DFT results

(010) W2VGeSi5 surface in No. 42, 20.4 Å thick film by PBEsol → work function Φ 4.41 eV
(001) Pd2Co surface in No. 139, 5.5 Å thick film by r2SCAN+rVV10 → DOS within ~0.2 eV of EF 0.554 states/eV per atom, spin polarization around the Fermi energy -38.03 %, highest spin moment of any atom 2.270 μB
Hf2Cr2C3 in No. 2, Co_Cr, 1 out of 10 by PBEsol → a 3.083 Å, b 5.181 Å, c lattice constant 5.529 Å, mean distance between the dopant and its 4 nearest neighbours 1.967 Å, relative change in mean atomic volume -0.220 %
MoZrS2Te2 in No. 156, neutral Va_Zr, 24-atom supercell by LDA → DOS within ~0.4 eV of EF 0.291 states/eV per atom
ZnAgMg in No. 187, Li_Zn, 1 out of 12 by PBEsol → DOS within ~0.4 eV of EF 0.274 states/eV per atom
K2Ca2SbBi in No. 99, As_Bi, 1 out of 4 by DD-r2SCANH → calculated width of the largest electronic gap close to EF 2.396 eV, calculated energy gap between occupied and unoccupied states 2.396 eV
Hg3Cd4Te7 in No. 160, Mg_Cd (site 3 of 4), 1 out of 12 by r2SCAN+rVV10 (remark: doubtful: it includes the strain energy of another functional's geometry) → energy of substitution -1.00 eV
Ir3RhSi4 in Pm, neutral Ir interstitial, 32-atom cell by r2SCAN+SOC (remark: doubtful: a label or description may not fit the structure that was computed) → DOS within ~0.4 eV of EF 0.324 states/eV per atom
Pt8Al in I4/mmm, (100) surface, 16.5 Å film by HSEsol → DOS within ~0.2 eV of EF 0.684 states/eV per atom
Ir2CoZn, (100) film, about 9 Å thick, with Ni for the outermost Co by PBEsol → work function Φ 5.21 eV
(110) Co8Si surface in No. 139, 20.8 Å thick film by optPBE-vdW → DOS within ~0.2 eV of EF 1.200 states/eV per atom, spin polarization around the Fermi energy -63.18 %, highest spin moment of any atom 1.637 μB
Ti4Ga2Sn3Ge3 in Cm by PBEsol → calculated band gap 0.00 eV
Mg2Al3B10 in P6/mmm by PBEsol+D3(BJ) → DOS within ~0.4 eV of EF 0.103 states/eV per atom
In4P3Sb in Amm2, As substituting for Sb, 1 in 4 by vdW-DF (remark: doubtful: it includes the strain energy of another functional's geometry) → energy of substitution -0.45 eV
NaK3OBr2 in No. 107 by MACE-MPA-0 (machine-learned potential) → highest Gamma-point phonon wavenumber of the calculated cell 337.3 cm⁻¹
Sn3Sc4 in No. 220, neutral Va_Sn, 28-atom supercell by r2SCAN → average outward relaxation of the first-neighbor shell around the defect 0.031 Å, maximum atomic displacement in the host lattice 0.113 Å
Ge3Si11C2 in No. 1, neutral Va_Si (site 9 of 11), 32-atom supercell by PBEsol (remark: doubtful: it relaxed to a cell whose proportions differ from the given one's by over 8%) → DOS within ~0.4 eV of EF 0.187 states/eV per atom
(100) MoYN3 surface in No. 40, 11.2 Å thick film by PBEsol → surface energy γ 1.34 J/m²
(001) W2Ti2C3 surface in No. 12, 5.1 Å thick film by SOGGA (remark: doubtful: it includes the strain energy of another functional's geometry) → surface energy γ 3.08 J/m²
(11-20) Pt3Ba surface in No. 166, 9.1 Å thick film by HSE06 (remark: doubtful: it includes the strain energy of another functional's geometry) → surface energy γ 1.24 J/m²
Bi2In2Te5 in No. 164, Zn_In, 1 out of 8 by rVV10 (remark: doubtful) → DOS within ~0.4 eV of EF 0.379 states/eV per atom
half-Heusler SnNiU, Zn_Ni, 1 out of 8 by r2SCAN (remark: doubtful: the cells may be in different spin or electronic states, so their differences needn't come from the stated change) → DOS within ~0.4 eV of EF 1.028 states/eV per atom
Ta3Ti2Si4 in No. 14 by r2SCAN → average distance d_avg from Ti to the 12 nearest atoms 2.952 Å
(10-10) KN3 surface in No. 166, 10.7 Å thick film by N12-SX → calculated Eg^dir 2.565 eV
(100) NiPd6Co2 surface in No. 69, 7.6 Å thick film by LDA → work function Φ 5.18 eV
PtNi5 in P-3m1, (10-10) surface, 6.6 Å film by r2SCAN → magnetic moment 0.75 Bohr magnetons per atom
(11-20) LaKS2 surface in No. 166, 12.7 Å thick film by HSE06 → ionization energy 4.99 eV
FeCu2Al4 in I4/mmm, (101) surface, 11.5 Å film by PET-OMAD-S (machine-learned potential) → surface energy γ 1.59 J/m²
Pd2Pt5Fe5, film with its surfaces parallel to the (100) planes, ca. 12 Å thick, in the ordered crystal's own setting, outermost Fe sites occupied by Co by r2SCAN → work function Φ 4.98 eV
GaIn2Mg6 in No. 189, neutral Va_Mg (13-fold site), 27 atoms per supercell, pure elements as reference by HSE06 (remark: doubtful: it includes the strain energy of another functional's geometry) → formation energy 0.85 eV
Mn2Ga2Si, (0001) film, about 10 Å thick (on the ordered crystal's own axes), with In for the outermost Ga by LDA → magnetic moment 0.86 Bohr magnetons per atom
Sc8As3Te3Se in No. 166, neutral H_i, 30-atom supercell by r2SCAN → maximum atomic displacement in the host lattice 0.185 Å